Simulation summary

Task: estimate the hybrid DFT (HSE06) result for Ge2 S1 Te1 [Cm, No. 8] ((001) plane strained biaxially by +1%).
Answer: calculated Eg (direct) 1.138 eV, ΔE vs. the undeformed cell 0.810 meV per atom and ⟨σ∥⟩ (tension positive) 0.518 GPa

Q: What does hybrid DFT (HSE06) give for La1 Rb2 S4 Sc1 [P2/m, No. 10]?
A: The calculated Eg (direct) is 3.006 eV.

Q: What does r²SCAN+D3(BJ) give for Br6 Pd1 Se2 [P1̄, No. 2] (at a pressure of 2 GPa)?
A: The calculated Eg (direct) is 1.323 eV.

Task: estimate the DFT (r2SCAN) result for spinel MgIn₂Se₄.
Answer: calculated Eg (direct) 1.472 eV

Q: What does TASK give for MgCdSSe [R3m] (-2.25% biaxial strain in the (0001) plane)?
A: The calculated Eg (direct) is 2.938 eV.

Q: What does DSH give for O4 Sn1 Zr1 [P2₁/c, No. 14]?
A: The calculated Eg (direct) is 5.331 eV.

Task: estimate the HLE17 result for Hg2 Mg2 S5 Zn1 [R3m, No. 160].
Answer: calculated Eg (direct) 1.391 eV

Task: estimate the hybrid DFT (HSE06) result for ilmenite-type ZnSiO3 [R-3] (-2.25% uniaxial strain along [1-100]).
Answer: calculated Eg (direct) 6.147 eV, ΔE vs. the undeformed cell 5.159 meV per atom and tension-positive uniaxial stress -8.093 GPa

Task: estimate the HSE12 result for Al4 As3 In3 P4 [R3m, No. 160].
Answer: calculated Eg (direct) 1.788 eV and harmonic mean of the directional hole effective masses 0.273 m_e

Task: estimate the HSE12 result for Cd1 Mg1 S2 [R3m, No. 160] (at a pressure of 3 GPa).
Answer: calculated Eg (direct) 3.435 eV

Q: What does HSE06+D3 give for Al1 P1 S4 [I222, No. 23]?
A: The calculated Eg (direct) is 4.139 eV.

Q: What does sX-LDA give for La1 O3 Y1 [P3m1, No. 156] ((0001) plane strained biaxially by -0.75%)?
A: The calculated Eg (direct) is 5.772 eV.